Relaxed structures from a DFT study of the reaction O-H* + SnMe(NMe2)3 → O-SnMe(NMe2)2* + HNMe2 (first ligand exchange) on hydroxylated rutile SnO2(110), with 4.7 terminal OH and 4.7 bridging OH per nm²

They can include metastable forms and reference structures, such as a clean host or a free molecule. Learned potentials proposed many of the starting structures, and made any amorphous part.

A slab (C5H38N2O108Sn49), relaxed in r2SCAN+rVV10 with the first 90 atoms held:
202
Lattice="11.7086 0 0 4.0184 10.9974 0 0 0 35" pbc="T T F"
H 0.828 0.143 6.003
H 3.453 1.976 6.006
H 6.062 3.806 6
H 8.692 5.643 6.003
H 11.317 7.475 6.007
H 13.927 9.304 6.001
O 2.922 1.295 6.444
O 5.537 3.125 6.444
O 8.164 4.962 6.444
O 10.786 6.794 6.445
O 13.402 8.622 6.445
O 4.319 10.459 6.444
H 6.565 1.755 6.693
H 9.187 3.588 6.692
H 11.807 5.422 6.694
H 2.718 7.256 6.695
H 5.341 9.089 6.694
H 7.963 10.921 6.693
O 7.095 1.01 7.107
O 9.716 2.843 7.107
O 12.337 4.676 7.109
O 3.249 6.51 7.108
O 5.871 8.343 7.108
O 8.492 10.176 7.108
O 9.669 0.12 8.24
O 12.29 1.953 8.241
O 3.202 3.786 8.242
O 5.824 5.619 8.24
O 8.445 7.452 8.241
O 11.066 9.284 8.242
Sn 2.659 1.777 8.392
Sn 5.279 3.61 8.392
Sn 7.901 5.443 8.391
Sn 10.522 7.275 8.392
Sn 13.143 9.109 8.392
Sn 4.056 10.942 8.392
Sn 8.5 1.793 8.464
Sn 11.122 3.626 8.466
Sn 2.034 5.459 8.466
Sn 4.655 7.292 8.465
Sn 7.277 9.125 8.466
Sn 9.898 10.958 8.466
O 4.719 1.633 8.638
O 7.339 3.466 8.635
O 9.961 5.299 8.638
O 12.582 7.132 8.639
O 3.494 8.965 8.635
O 6.116 10.798 8.637
O 7.262 0.776 9.745
O 9.883 2.609 9.745
O 12.504 4.442 9.746
O 3.417 6.274 9.745
O 6.038 8.107 9.745
O 8.659 9.94 9.746
O 11.658 0.071 10.449
O 2.571 1.904 10.45
O 5.192 3.738 10.449
O 7.813 5.571 10.449
O 10.434 7.403 10.45
O 13.055 9.236 10.45
Sn 1.314 0.911 11.747
O 5.114 1.058 11.712
Sn 3.936 2.744 11.747
O 7.735 2.891 11.712
Sn 6.556 4.577 11.747
O 10.356 4.724 11.713
Sn 9.178 6.41 11.747
O 12.977 6.557 11.713
Sn 11.799 8.243 11.747
O 3.89 8.39 11.713
Sn 14.42 10.076 11.748
O 6.511 10.223 11.714
Sn 7.173 0.905 11.802
Sn 9.794 2.737 11.802
Sn 12.415 4.57 11.802
Sn 3.328 6.403 11.802
Sn 5.949 8.236 11.802
Sn 8.57 10.069 11.802
O 9.226 0.759 11.857
O 11.847 2.592 11.857
O 2.76 4.425 11.857
O 5.381 6.258 11.858
O 8.002 8.091 11.858
O 10.623 9.924 11.857
O 2.657 1.782 13.054
O 5.278 3.615 13.054
O 7.899 5.448 13.054
O 10.52 7.281 13.055
O 13.141 9.114 13.055
O 4.054 10.947 13.054
O 7.115 0.98 13.85
O 9.737 2.816 13.847
O 12.361 4.65 13.848
O 3.272 6.467 13.845
O 5.903 8.305 13.842
O 8.531 10.143 13.848
O 9.638 0.168 15.028
O 12.261 2.003 15.025
O 5.795 5.662 15.039
O 8.419 7.497 15.04
Sn 11.694 0.022 15.099
Sn 2.6 1.849 15.11
Sn 5.225 3.684 15.1
O 3.171 3.828 15.052
Sn 7.848 5.52 15.099
Sn 4.616 7.341 15.136
Sn 10.472 7.354 15.099
Sn 7.249 9.183 15.14
Sn 13.098 9.19 15.11
O 11.044 9.331 15.054
Sn 5.845 0.014 15.166
O 4.661 1.698 15.2
Sn 8.465 1.846 15.152
O 7.285 3.534 15.198
Sn 11.085 3.679 15.15
O 9.907 5.367 15.199
Sn 13.707 5.511 15.158
O 12.532 7.201 15.201
O 3.445 9.026 15.176
O 6.067 10.859 15.175
O 12.446 4.52 16.449
O 5.997 8.166 16.423
O 7.212 0.856 16.454
O 9.828 2.69 16.452
O 3.375 6.344 16.452
O 8.612 9.998 16.46
O 11.605 0.15 17.13
O 2.488 1.963 17.172
O 5.131 3.823 17.158
O 7.75 5.662 17.161
O 10.377 7.49 17.159
O 13.033 9.329 17.173
O 5.058 1.123 18.238
O 6.477 10.273 18.245
O 7.682 2.966 18.273
O 10.3 4.794 18.278
O 12.925 6.624 18.259
O 3.846 8.435 18.253
Sn 3.884 2.785 18.424
Sn 6.517 4.628 18.435
Sn 9.146 6.464 18.431
Sn 5.893 8.313 18.444
Sn 11.779 8.309 18.424
Sn 1.248 0.936 18.486
Sn 7.115 0.985 18.509
Sn 9.747 2.807 18.51
Sn 12.364 4.646 18.5
Sn 3.278 6.477 18.512
Sn 8.518 10.145 18.529
Sn 14.42 10.153 18.482
O 9.177 0.815 18.674
O 11.816 2.657 18.671
O 2.731 4.47 18.655
O 5.368 6.315 18.709
O 7.955 8.124 18.729
O 10.596 9.968 18.661
O 2.694 1.743 19.806
O 5.297 3.577 19.79
O 7.938 5.404 19.807
O 10.558 7.248 19.789
O 13.171 9.069 19.809
O 4.105 10.873 19.761
H 3.24 1.002 20.214
H 5.83 2.822 20.19
H 8.477 4.64 20.188
H 11.092 6.5 20.191
H 13.696 8.317 20.21
H 4.932 9.665 20.307
O 5.528 8.831 20.418
O 6.804 1.449 20.46
O 9.466 3.3 20.466
O 12.124 5.144 20.46
O 2.96 6.884 20.48
O 8.325 10.698 20.467
H 6.178 0.797 20.815
H 2.308 6.241 20.805
H 8.936 2.613 20.894
H 11.608 4.456 20.904
H 7.957 10.029 21.094
H 8.525 7.369 21.57
H 4.839 5.638 21.704
H 6.611 5.589 21.904
H 9.602 8.59 22.231
C 5.676 5.96 22.318
Sn 5.721 8.08 22.296
H 15.078 10.662 22.301
C 8.687 8.021 22.43
N 7.561 8.938 22.599
H 5.047 10.976 22.736
H 14.052 8.497 22.901
C 4.127 10.496 23.079
H 5.557 5.619 23.346
H 8.866 7.392 23.316
N 4.345 9.083 23.358
H 8.628 10.445 23.588
C 3.106 8.397 23.687
C 7.757 9.8 23.758
H 3.281 7.331 23.85
H 6.889 10.44 23.919
H 11.491 0.011 23.992
H 14.396 8.811 24.613
H 7.938 9.235 24.684
